1. In7NP3As3 in Imm2, Ga substituting for In (site 7 of 7), 1 in 14: r2SCAN meta-GGA computed E<sub>gap</sub> (HOMO-LUMO) 0.144 eV